Sc4IrCu2Al (R-3m), Ag substituting for Cu, 1 in 8
functional: PBEsol
mean density of states in a window of roughly ±0.4 eV centred on EF: 0.625 states/eV per atom

Sr2MgRh4Ge3 (P-4m2), neutral Ge vacancy (5-fold site), 30-atom cell
functional: PBEsol
mean density of states in a window of roughly ±0.4 eV centred on EF: 0.427 states/eV per atom

rhombohedral Sc4RhPdGa2 (R-3m, no. 166), Nb replacing Sc (next to 4 Ga, 3 Pd and 1 Rh), 1 out of 16
functional: PBEsol
mean density of states in a window of roughly ±0.4 eV centred on EF: 0.648 states/eV per atom

trigonal HfPd2Te6 (P-3m1, no. 164), Se replacing Te (site 2 of 3), 1 out of 24
functional: BEEF-vdW
mean density of states in a window of roughly ±0.4 eV centred on EF: 0.513 states/eV per atom

rutile VO2, Se replacing O, 25% Se doping
functional: LDA
mean density of states in a window of roughly ±0.4 eV centred on EF: 0.578 states/eV per atom
DOS spin polarization near EF: 69.99 %
total spin moment ms of the cell: 2.001 Bohr magnetons
largest on-site spin moment: 1.309 Bohr magnetons

Sc3AgIn2 (P4/mmm), neutral Sc vacancy (12-fold site), 24-atom cell
functional: r2SCAN
mean density of states in a window of roughly ±0.4 eV centred on EF: 0.782 states/eV per atom

B2 VRu (Pm-3m, no. 221)
functional: WC
mean density of states in a window of roughly ±0.4 eV centred on EF: 1.687 states/eV per atom

RhPdNi2Ge2 (P4mm), neutral Ge vacancy (next to 4 Ni, 1 Pd and 4 Rh), 24-atom cell
functional: r2SCAN+rVV10
mean density of states in a window of roughly ±0.4 eV centred on EF: 0.693 states/eV per atom

orthorhombic MgZr3 (Fmmm, no. 69)
functional: LDA (VWN)
mean density of states in a window of roughly ±0.4 eV centred on EF: 1.025 states/eV per atom

orthorhombic Ba2Au3Si (Pmm2, no. 25), Ga replacing Au (next to 2 Si), 1 out of 12
functional: r2SCAN
mean density of states in a window of roughly ±0.4 eV centred on EF: 0.495 states/eV per atom

monoclinic TaW3S5Te3 (Pm, no. 6), Br replacing S (site 2 of 5), 1 out of 10
functional: r2SCAN-L
mean density of states in a window of roughly ±0.4 eV centred on EF: 0.316 states/eV per atom

LuPt2Si2 (P4/nmm), neutral Pt vacancy (5-fold site), 30-atom cell
functional: HSE06
mean density of states in a window of roughly ±0.4 eV centred on EF: 0.380 states/eV per atom

RuAgSn4 (Fmmm), Ge substituting for Sn, 1 in 16
functional: HSE06
mean density of states in a window of roughly ±0.4 eV centred on EF: 0.285 states/eV per atom

tetragonal Y2CoNiB2N2 (P-4m2, no. 115), neutral Y monovacancy, 32 atoms/cell
functional: LDA
mean density of states in a window of roughly ±0.4 eV centred on EF: 0.240 states/eV per atom

trigonal Y3PtIn5 (P31m, no. 157), Hg replacing In (9-fold site), 1 out of 15
functional: r2SCAN+rVV10
mean density of states in a window of roughly ±0.4 eV centred on EF: 0.293 states/eV per atom

Au5Ag4In6 (Cm)
functional: vdW-DF-C09
mean density of states in a window of roughly ±0.4 eV centred on EF: 0.351 states/eV per atom

trigonal ordered Sn0.5Si1.5GeC (P3m1, no. 156), Al replacing Si (next to 3 C and 1 Ge), 1 out of 12
functional: r2SCAN
mean density of states in a window of roughly ±0.4 eV centred on EF: 0.072 states/eV per atom

cubic Mo3Ru (Pm-3n, no. 223), neutral Mo antisite on the Ru site, 32 atoms/cell
functional: SCAN
mean density of states in a window of roughly ±0.4 eV centred on EF: 0.949 states/eV per atom

1T-ZrTe2 (P-3m1), Pd substituting for Zr, 1 in 9
functional: r2SCAN+rVV10
mean density of states in a window of roughly ±0.4 eV centred on EF: 0.314 states/eV per atom

trigonal Ti8Si2C3N3 (P-3m1, no. 164), Sn replacing Si, 16.7% Sn doping
functional: r2SCAN+SOC
mean density of states in a window of roughly ±0.4 eV centred on EF: 0.323 states/eV per atom

tetragonal LaPdGa5 (P4/mmm, no. 123), Sr replacing La, 1 out of 4
functional: SOGGA
mean density of states in a window of roughly ±0.4 eV centred on EF: 0.409 states/eV per atom

tetragonal MgScZr2C (P4/mmm, no. 123)
functional: r2SCAN
mean density of states in a window of roughly ±0.4 eV centred on EF: 0.574 states/eV per atom

Zr2FeAl3 (R-3m), Ta substituting for Zr, 1 in 8
functional: r2SCAN
mean density of states in a window of roughly ±0.4 eV centred on EF: 0.697 states/eV per atom
DOS spin polarization near EF: 3.41 %
total spin moment ms of the cell: 7.677 Bohr magnetons
largest on-site spin moment: 2.643 Bohr magnetons

tetragonal FeRh2S4 (I4_1/amd, no. 141), In replacing Fe, 1 out of 4
functional: PBEsol
remark: doubtful
mean density of states in a window of roughly ±0.4 eV centred on EF: 0.504 states/eV per atom
DOS spin polarization near EF: -19.36 %
total spin moment ms of the cell: 3.474 Bohr magnetons
largest on-site spin moment: 2.267 Bohr magnetons